Calculated properties

Calculations on In₃Te₄ in #166 (uniaxial [11̄00] strain of -0.75%) with r²SCAN+D3(BJ) yield a volume of 31 Å³/atom.
Calculations on Na₂Cu₂ZrTe₄ in #12 with r2SCAN (remark: without LO-TO splitting) yield a highest zone-center phonon frequency of 194 cm-1.
With r2SCAN, we obtain for Cu7Al in Fm-3m a volume of 12 Å³/atom.
Calculations on Zn₅Cu₄ in #139 with SevenNet-l3i5 (machine-learned potential) (remark: doubtful: it relaxed to a cell whose proportions differ from the given one's by over 8%; without LO-TO splitting) yield a highest zone-center phonon frequency of 194 cm-1.
With r2SCAN, we obtain for MgAl2S4 in P-42m a lowest optical phonon at the zone centre (negative if imaginary) of 138.3 cm⁻¹.
With HSE12, we obtain for Ti2ZrS4Se2 in P3m1 (on the lattice of Hf2ZrS4Se2) a calculated band gap of 1.2 eV.
With PET-OMAD-S (machine-learned potential), we obtain for ordered KSbS₀.₅TeSe₀.₅ in #1 a formation energy of -0.6 eV/atom.
Calculations on ordered Cd₀.₅Hg₀.₅S₀.₂₅Se₀.₂₅Te₀.₅ in #38 with PBEsol yield a bulk modulus of 47 GPa.
Calculations on Sc₃Ir₃Co₃Al₂In in #44 with PBEsol yield a density of states within about 0.4 eV of the Fermi level of 0.375 states/eV per atom, a shear modulus (Hill average) of 91.56 GPa, a Young's modulus (Hill average) of 234.8 GPa, a highest zone-centre vibration of the computed cell of 337.7 cm⁻¹, an energy of mixing from ScIrCoAl and ScIrCoIn in the F-43m structure of 2.780 meV/atom and a Poisson's ratio (Hill average) of 0.282.
Calculations on HfSe2 in Pbca with PBEsol yield a volume of 22 Å³/atom.
Calculations on BeS in P-3m1 (-3% biaxial strain in the (0001) plane) with rVV10 yield a lowest optical phonon at the zone centre (negative if imaginary) of 163.3 cm⁻¹.
With r²SCAN+rVV10, we obtain for LaIrBiO6 in P312 a density of states within about 0.2 eV of the Fermi level of 0.356 states/eV per atom, a spin polarisation near the Fermi level of -96.33 % and a largest spin moment on one atom of 0.557 μB.
Calculations on ordered HfS₁.₇₅Te₀.₂₅ in #6 with vdW-DF3-opt1 yield a density of states within about 0.4 eV of the Fermi level of 0.158 states/eV per atom.
Calculations on ordered In₀.₆Al₀.₄As₀.₂Sb₀.₈ in #160 (-1% biaxial strain parallel to (0001)) with PBEsol (remark: without LO-TO splitting) yield a highest zone-center phonon frequency of 347 cm-1.
Calculations on TiTaSb in I4/mmm with HSE03 yield a lowest optical phonon at the zone centre (negative if imaginary) of 97.71 cm⁻¹.
Calculations on ordered Mg₀.₅Cd₀.₅Te in #26 with LDA+U yield a calculated band gap of 1.5 eV.
Calculations on ordered Mg₀.₅Zn₀.₅Se in #160 (-2.4% biaxial strain parallel to (0001)) with r2SCAN yield an energy relative to the unstrained cell of 9.972 meV/atom and a mean in-plane stress, positive in tension of -2.743 GPa.
With PBEsol, we obtain for MoRu₃ in #194 a resistivity from phonons at 300 K (in the basal plane) of 25.49 μΩ cm, a resistivity from phonons at 300 K (along c) of 12.56 μΩ cm, an electron-phonon coupling constant λ of 0.652 and an electrons' mean free path at 300 K of 4.222 nm.
With PBEsol, we obtain for LuNiCuZn in R3m a bulk modulus of 95 GPa.
With r2SCAN, we obtain for NaAuSrSe₂ in #13 a static dielectric constant of 10.
With r2SCAN, we obtain for KMg₄Sb₃ in #166 (+3% biaxial strain parallel to (0001)) an energy relative to the unstrained cell of 14.16 meV/atom and a mean in-plane stress, positive in tension of 2.349 GPa.
Calculations on Ca₂MgNBi in #123 with LDA yield a lowest optical phonon at the zone centre (negative if imaginary) of 86.09 cm⁻¹.
With LDA, we obtain for SrSn₄Se₂S₃ in #71 (lattice fixed to that of SrPb₄Se₂S₃) a calculated band gap of 0.3 eV.
With PET-OMat-S+D3(BJ) (machine-learned potential), we obtain for NaAg2ScCl6 in R-3 (+1% uniaxial strain along [1-100]) a volume of 24 Å³/atom.
With r²SCAN+D3(BJ)-ATM, we obtain for Mg2Sn3O8 in C2/m (remark: doubtful: it includes the strain energy of another functional's geometry) a formation energy of -2.2 eV/atom.
Calculations on Ti6AlSb2 in P-62m with PBEsol (remark: doubtful) yield a resistivity from phonons at 300 K (in the basal plane) of 120.9 μΩ cm, a resistivity from phonons at 300 K (along c) of 28.73 μΩ cm, an electron-phonon coupling constant λ of 0.186 and an electrons' mean free path at 300 K of 5.934 nm.
With PET-OMat-S (machine-learned potential), we obtain for AgCu₂InS₄ in #121 a lowest optical phonon at the zone centre (negative if imaginary) of 65.29 cm⁻¹.
With HSE06, we obtain for TaZnAl₂ in #123 (remark: doubtful: it includes the strain energy of another functional's geometry) a formation energy of -0.2 eV/atom.
Calculations on Ba₂CaV₂O₈ in #166 with PBEsol yield a mean electron effective mass of 1.78 m_e.
With LDA, we obtain for PdMgSn in F-43m a formation energy of -0.5 eV/atom.
With r2SCAN, we obtain for MoCo₃ in #139 a net magnetic moment of 0.6 μB/atom.
With rVV10, we obtain for Nb2VAu9 in P-3m1 (remark: doubtful: it includes the strain energy of another functional's geometry) a formation energy of 0.2 eV/atom.